Calculated properties

At the LAK level, Al_Si in an amorphous-SiO$_{2}$ stack between Mo(110) electrodes carrying 1.8×10¹⁴ additional O per cm² (in the a-SiO$_{2}$ dielectric, 9.2 Å from the terminating plane of the electrode at interface 1, first shell of 4 O, density per area 8.9×10¹³ cm⁻²) (remark: one site in one model; includes a wider rearrangement of the stack; a lone defect's would differ; not checked against measurements) shows a formation energy at the electrode's Fermi level (against fcc Al and Si) of -0.06 eV.

According to PBEsol, Si on Hf's site in a stack of monoclinic HfO2(010) between Mo(110) electrodes (2.9 Å from the electrode's outer plane at interface 1, at a site bonded to 1 Mo + 5 O, 9.4×10¹³ per cm²) (remark: one site in one model; includes another atom's leaving its site; not checked against measurements) has a formation energy at the electrode's Fermi level (against Si and hcp Hf) of 2.91 eV.

According to HSE06, interstitial N in a stack of amorphous HfO$_{2}$ sandwiched between Ti$_{3}$AlC(001) electrodes (at an areal concentration of 7.2 × 10¹³ cm⁻² in the electrode's outer atomic plane at interface 1) (remark: one site in one model; run without spin; not checked against measurements) has a formation energy at the electrode's Fermi level (against N2 molecules) of -2.83 eV.

According to HSE06, interstitial H in a stack of monoclinic HfO2(010) between W(110) electrodes with 5.6 more O per nm² (1.3 Å from the electrode's outer plane at interface 1, 9.4×10¹³ per cm²) (remark: one site in one model; not checked against measurements) has a formation energy at the electrode's Fermi level (against H2 molecules) of -0.62 eV.

According to HSE06, interstitial B atom in a symmetric Mo(110)/amorphous Al$_{2}$O$_{3}$/Mo(110) structure (1.6 Å from the outermost atomic plane of the electrode at interface 1, 8.9×10¹³ cm⁻²) (remark: one site in one model; includes a wider rearrangement of the stack; not checked against measurements) has a formation energy at the electrode's Fermi level (against α-rhombohedral B) of 0.07 eV.

At the PBEsol level, Al replacing N in the TiN(001)/m-HfO$_{2}$(010)/TiN(001) stack with 3.7 additional O per square nanometre (interface 1, 2.4 Å from the electrode's outermost plane, site with 5 Ti neighbours, 9.4×10¹³ per cm²) (remark: one site in one model; the defect moves or rebonds away from this site; includes a wider rearrangement of the stack; not checked against measurements) shows a formation energy at the electrode's Fermi level (against fcc Al and N2 molecules) of 1.22 eV.

At the r2SCAN level, a V_O defect in the TaN(001)–m-HfO$_{2}$(001)–TaN(001) sandwich (site in the monoclinic-phase HfO$_{2}$ film with 3 Hf bonds, 7.6 Å from the electrode's outermost plane at interface 1, 7.5×10¹³ cm⁻²) (remark: one site in one model; not checked against measurements) shows a formation energy at the electrode's Fermi level (against O2 molecules) of 6.79 eV, a scavenging energy to move this site's O into the electrode (negative if favourable) (between the electrode's inner atoms) of 4.49 eV, a scavenging energy to move this site's O into the electrode (negative if favourable) (in a vacancy of N that the electrode already has) of 4.08 eV and an energy to move this site's O to the nearer interface (negative if favourable) of 0.43 eV.

At the LAK level, a substitutional Al_Ti defect in an o-Hf$_{0.5}$Zr$_{0.5}$O$_{2}$ stack with TiN(111) contacts on both sides and 5.6×10¹⁴ cm⁻² of additional O (electrode surface layer at interface 1, local coordination 3×N + 3×O, areal concentration 6.3×10¹³ cm⁻²) (remark: one site in one model; not checked against measurements) shows a formation energy at the electrode's Fermi level (against fcc Al and hcp Ti) of 1.24 eV.

At the LAK level, an O vacancy in a stack of amorphous Al2O3 between Ru(0001) electrodes (7.1 Å from the electrode's outer plane at interface 1, in the amorphous Al2O3, at a site bonded to 3 Al, 10.5×10¹³ per cm²) (remark: one site in one model; includes a wider rearrangement of the stack; far spins add noise; not checked against measurements) shows a formation energy at the electrode's Fermi level (against O2 molecules) of 3.84 eV, a scavenging energy to move this site's O into the electrode (negative if favourable) (between the electrode's inner atoms) of 4.86 eV and an energy to move this site's O to the nearer interface (negative if favourable) of 0.85 eV.

At the HSE06 level, C on O's site in a stack of monoclinic ZrO2(010) between TiN(001) electrodes with 5.5 more O per nm² (0.8 Å from the electrode's outer plane at interface 1, at a site bonded to 1 Ti + 2 Zr, 9.2×10¹³ per cm²) (remark: one site in one model; the defect moves or rebonds away from this site; includes another atom's leaving its site; includes a wider rearrangement of the stack; its own relaxation would lower it; not checked against measurements) shows a formation energy at the electrode's Fermi level (against graphite and O2 molecules) of 4.19 eV.

At the HSE06 level, O_N in an amorphous-Al$_{2}$O$_{3}$ stack between TiN(001) electrodes carrying 5.2×10¹⁴ additional O per cm² (located in the electrode at a distance of 4.3 Å from interface #1, CN = 6 (Ti), areal concentration 8.6×10¹³ cm⁻²) (remark: one site in one model; not checked against measurements) shows a formation energy at the electrode's Fermi level (against O2 molecules and N2 molecules) of -1.50 eV.

According to LAK, TiN(001)/a-Ta$_{2}$O$_{5}$/TiN(001) stack with 5.2 excess O nm⁻² and an interstitial H (z = 10.4 Å from the electrode's outer plane, interface 2, within a-Ta$_{2}$O$_{5}$, 8.6×10¹³ cm⁻²) (remark: one site in one model; includes a wider rearrangement of the stack; only one void was searched; not checked against measurements) has a formation energy at the electrode's Fermi level (against H2 molecules) of 0.01 eV.

According to PBEsol, C replacing O in the TaC(001)/m-HfO$_{2}$(001)/TaC(001) MIM stack (1.3 Å from the terminating plane of the electrode at interface 1, local bonding 2 Hf + 1 Ta, density per area 7.5×10¹³ cm⁻²) (remark: one site in one model; the defect moves or rebonds away from this site; not checked against measurements) has a formation energy at the electrode's Fermi level (against graphite and O2 molecules) of 5.44 eV.

At the HSE06 level, N on O's site in a stack of amorphous HfO2 and amorphous SiO2 between TiN(001) electrodes with 1.7 more O per nm² (10.5 Å from the electrode's outer plane at interface 1 (with the amorphous HfO2) and 1.7 Å from the boundary between the oxides, in the amorphous HfO2, at a site bonded to 3 Hf, 8.6×10¹³ per cm²) (remark: one site in one model; includes a wider rearrangement of the stack; not checked against measurements) shows a formation energy at the electrode's Fermi level (against N2 molecules and O2 molecules) of 2.41 eV.

At the r2SCAN level, the Cl_O defect in an MIM stack of orthorhombic Hf$_{0.5}$Zr$_{0.5}$O$_{2}$ between W(001) electrodes (2.3 Å from the terminating plane of the electrode at interface 1, local bonding 2 Hf + 1 W, density per area 7.5×10¹³ cm⁻²) (remark: one site in one model; includes a wider rearrangement of the stack; not checked against measurements) shows a formation energy at the electrode's Fermi level (against Cl2 molecules and O2 molecules) of 3.14 eV.

According to PBEsol, V_O in an Ru(0001)/a-SiO$_{2}$/Ru(0001) stack with 1.1 extra O atoms per nm² (1.8 Å from the terminating plane of the electrode at interface 2, local bonding 2 Ru + 1 Si, density per area 10.5×10¹³ cm⁻²) (remark: one site in one model; not checked against measurements) has a formation energy at the electrode's Fermi level (against O2 molecules) of 4.01 eV, a scavenging energy to move this site's O into the electrode (negative if favourable) (between the electrode's inner atoms) of 4.94 eV and an energy to move this site's O to the nearer interface (negative if favourable) of 0.92 eV.